DFT results

Within PET-OMAD-S (machine-learned potential), CdGa4P4S (R3m) (-0.75% biaxial strain in the (10-10) plane) is found to have an energy relative to the unstrained cell of 1.048 meV/atom and a mean in-plane stress, positive in tension of -1.097 GPa.

Au3AgSn3 (Cm, monoclinic) ((100) biaxial strain, ε = -0.5%) was studied in SevenNet-l3i5 (machine-learned potential), where its energy relative to the unstrained cell equals 0.145 meV/atom and its mean in-plane stress, positive in tension equals -0.197 GPa.

Within SOGGA, Cu2ZnGeTe4 (I-42m) (+3.38% shear strain between [001] and [100]) is found to have an energy relative to the unstrained cell of 3.206 meV/atom and a shear stress of 1.122 GPa.

Within EAM (force field), PtAgCuAl (Pmmm) (+1.5% shear strain between [010] and [100]) (remark: doubtful: it relaxed to a cell whose proportions differ from the given one's by over 8%) is found to have an energy relative to the unstrained cell of 0.728 meV/atom and a shear stress of 1.062 GPa.

Within SevenNet-0 (machine-learned potential), FeAg3F7 (Cmmm) (+3.6% shear strain between [100] and [001]) is found to have an energy relative to the unstrained cell of 0.638 meV/atom and a shear stress of 0.376 GPa.

strontium orthovanadate (Sr3V2O8) (C2, monoclinic) ((001) biaxial strain, ε = +0.8%) was studied in PBEsol, where its energy relative to the unstrained cell equals 0.546 meV/atom and its mean in-plane stress, positive in tension equals 1.016 GPa.

Within r2SCAN, NiCdF6 (R-3, rhombohedral) (+2% strain applied along the [0001] axis) is found to have an energy relative to the unstrained cell of 0.693 meV/atom and a uniaxial stress, positive in tension of 1.085 GPa.

baddeleyite titanium dioxide (+3% strain applied along the [010] axis) was studied in r2SCAN, where its energy relative to the unstrained cell equals 7.873 meV/atom and its uniaxial stress, positive in tension equals 8.950 GPa.

Within PBEsol, Li2CdSTe (P3m1, trigonal) ((0001) biaxial strain, ε = +4.5%) is found to have an energy relative to the unstrained cell of 17.92 meV/atom and a mean in-plane stress, positive in tension of 2.782 GPa.

Within r2SCAN, Ga2AlN3 (P3m1, trigonal) ((0001) biaxial strain, ε = -1%) is found to have an energy relative to the unstrained cell of 3.433 meV/atom and a mean in-plane stress, positive in tension of -4.810 GPa.

ordered In0.25Ga0.75P (P3m1, trigonal) ((10-10) biaxial strain, ε = -2%) was studied in GFN1-xTB (tight binding), where its energy relative to the unstrained cell equals 8.580 meV/atom and its mean in-plane stress, positive in tension equals -3.040 GPa.

InSiTe3 (P-31m, trigonal) ((0001) biaxial strain, ε = +1%) was studied in r2SCAN+D3(BJ), where its energy relative to the unstrained cell equals 1.945 meV/atom and its mean in-plane stress, positive in tension equals 0.985 GPa.

Within MACE-MPA-0 (machine-learned potential), ordered Mg0.5Zn0.5HfPt2 (R-3m, rhombohedral) (+2.4% uniaxial deformation along [0001], cell otherwise fixed) is found to have an energy relative to the unstrained cell of 6.472 meV/atom and a uniaxial stress, positive in tension of 4.712 GPa.

Within PET-MAD-S 1.6 (machine-learned potential), CsCl-type HfRu (+3% strain applied along the [111] axis) is found to have an energy relative to the unstrained cell of 7.153 meV/atom and a uniaxial stress, positive in tension of 4.469 GPa.

RbErS2 (R-3m, rhombohedral) (+2% uniaxial deformation along [1-100], cell otherwise fixed) was studied in SevenNet-0 (machine-learned potential), where its energy relative to the unstrained cell equals 2.654 meV/atom and its uniaxial stress, positive in tension equals 1.547 GPa.

Ru3Ir2Ni2 (R-3m, rhombohedral) ((10-10) biaxial strain, ε = -1%) was studied in MACE-MPA-0 (machine-learned potential), where its energy relative to the unstrained cell equals 4.481 meV/atom and its mean in-plane stress, positive in tension equals -5.455 GPa.

Within r2SCAN, scheelite lutetium orthovanadate (biaxially strained by +1.6% in the (001) plane, cell otherwise fixed) is found to have an energy relative to the unstrained cell of 6.203 meV/atom and a mean in-plane stress, positive in tension of 6.061 GPa.

Sc4SbS2 (Cmcm, orthorhombic) (biaxially strained by -4.5% in the (001) plane, cell otherwise fixed) was studied in r2SCAN (remark: doubtful), where its energy relative to the unstrained cell equals 58.91 meV/atom.

Within PBEsol, germanium diselenide (GeSe2) (I-42d, tetragonal) ((110) biaxial strain, ε = -1.5%) is found to have an energy relative to the unstrained cell of 1.357 meV/atom and a mean in-plane stress, positive in tension of -0.541 GPa.

Al5InP2As4 (P3m1, trigonal) (+2% uniaxial deformation along [1-100], cell otherwise fixed) was studied in GFN1-xTB (tight binding), where its energy relative to the unstrained cell equals 2.758 meV/atom and its uniaxial stress, positive in tension equals 1.956 GPa.

ordered Sn0.5Ge0.5S0.5Se0.5 (P21/m, monoclinic) ((001) biaxial strain, ε = -2%) was studied in rev-vdW-DF2, where its energy relative to the unstrained cell equals 6.352 meV/atom and its mean in-plane stress, positive in tension equals -2.094 GPa.

Within SevenNet-0+D3(BJ) (machine-learned potential), HoSCl (Pmmn, orthorhombic) (+1.5% strain applied along the [001] axis) is found to have an energy relative to the unstrained cell of 0.406 meV/atom and a uniaxial stress, positive in tension of 0.320 GPa.

Within r2SCAN, Ge2Sb2Se5 (Cm, monoclinic) (+1% strain applied along the [100] axis) (remark: doubtful: the cells may differ in a second way, such as a distortion that only some of them made, so their differences needn't come from the stated change) is found to have an energy relative to the unstrained cell of 0.474 meV/atom and a uniaxial stress, positive in tension of -0.649 GPa.

Within PET-OMAD-S+D3(BJ) (machine-learned potential), Al2SeSCl2 (Pm, monoclinic) (-2.4% strain applied along the [010] axis) is found to have an energy relative to the unstrained cell of 3.171 meV/atom and a uniaxial stress, positive in tension of -1.872 GPa.